compound	symmetry	method	result
Co<sub>2</sub>KCsBr<sub>6</sub>	C2/c, no. 15	r²SCAN+U+rVV10	site-averaged Co spin moment (incl. induced contributions) 3 Bohr magnetons
GdCaNa<sub>2</sub>F<sub>8</sub>	I-4m2, no. 119	DFT-r2SCAN	site-averaged Gd spin moment (incl. induced contributions) 6 Bohr magnetons
MnBi<sub>6</sub>Te<sub>10</sub>	R-3m, no. 166	r²SCAN+rVV10	site-averaged Mn spin moment (incl. induced contributions) 5 Bohr magnetons
V<sub>2</sub>FeCuO<sub>7</sub>	C2, no. 5	r²SCAN+U	site-averaged Fe spin moment (incl. induced contributions) 5 Bohr magnetons
Fe<sub>2</sub>CuO<sub>4</sub>	P4<sub>1</sub>22, no. 91	DFT-r2SCAN	site-averaged Cu spin moment (incl. induced contributions) 0.86 Bohr magnetons
AgPt<sub>3</sub>Pd<sub>2</sub>	P-3m1, no. 164	DFT-r2SCAN	site-averaged Pd spin moment (incl. induced contributions) 0.50 Bohr magnetons
SnCrAuS₃	Cmcm	DFT-r2SCAN	site-averaged Cr spin moment (incl. induced contributions) 3 Bohr magnetons
Ti<sub>2</sub>Mn<sub>2</sub>BiSr<sub>3</sub>O<sub>12</sub>	C2/m, no. 12	r²SCAN+U	site-averaged Mn spin moment (incl. induced contributions) 3.5 Bohr magnetons
W<sub>2</sub>NbCrLi<sub>4</sub>O<sub>12</sub>	P1, no. 1	r²SCAN+U	site-averaged Cr spin moment (incl. induced contributions) 3 Bohr magnetons
CsRbRuO4	P21/m	DFT-r2SCAN	site-averaged Ru spin moment (incl. induced contributions) 2 Bohr magnetons
FeMoO₄	P2/c	r²SCAN+U	site-averaged Fe spin moment (incl. induced contributions) 4 Bohr magnetons
Na2Fe(CO3)(SO4)	P21/m	r²SCAN+U	site-averaged Fe spin moment (incl. induced contributions) 4 Bohr magnetons
GaIrCoNb	F-43m, no. 216	DFT-r2SCAN	site-averaged Co spin moment (incl. induced contributions) 2 Bohr magnetons
MnSbF<sub>2</sub>	R-3m, no. 166	DFT-r2SCAN	site-averaged Mn spin moment (incl. induced contributions) 4.93 Bohr magnetons
CoSO<sub>4</sub>·4H<sub>2</sub>O	P2<sub>1</sub>/c, no. 14	r²SCAN+U+rVV10	site-averaged Co spin moment (incl. induced contributions) 3 Bohr magnetons
RhRb<sub>2</sub>Te<sub>3</sub>O<sub>12</sub>	R-3m, no. 166	DFT-r2SCAN	site-averaged Rh spin moment (incl. induced contributions) 0.96 Bohr magnetons
VCu<sub>2</sub>KCl<sub>8</sub>	P-1, no. 2	r²SCAN+rVV10	site-averaged Cu spin moment (incl. induced contributions) 0.50 Bohr magnetons; site-averaged V spin moment (incl. induced contributions) 1 Bohr magnetons
Li<sub>2</sub>CoMnP<sub>2</sub>O<sub>8</sub>	P2<sub>1</sub>/m, no. 11	r²SCAN+U	site-averaged Co spin moment (incl. induced contributions) 3 Bohr magnetons; site-averaged Mn spin moment (incl. induced contributions) 5 Bohr magnetons
mozartite CaMnSiO<sub>5</sub>H	-	r²SCAN+U	site-averaged Mn spin moment (incl. induced contributions) 4 Bohr magnetons
VFe<sub>2</sub>S<sub>3</sub>	P2<sub>1</sub>/m, no. 11	DFT-r2SCAN	site-averaged V spin moment (incl. induced contributions) 1.82 Bohr magnetons
Pb<sub>2</sub>VO<sub>9</sub>P<sub>2</sub>	P2<sub>1</sub>/c, no. 14	r²SCAN+U	site-averaged V spin moment (incl. induced contributions) 1 Bohr magnetons
RuPr₃O₇	Amm2	DFT-r2SCAN	site-averaged Ru spin moment (incl. induced contributions) 3 Bohr magnetons
Ca2LaMoO6	P-1	r²SCAN+U	site-averaged Mo spin moment (incl. induced contributions) 1 Bohr magnetons
PdMn<sub>2</sub>Zr<sub>3</sub>	P4/mmm, no. 123	DFT-r2SCAN	site-averaged Mn spin moment (incl. induced contributions) 2.24 Bohr magnetons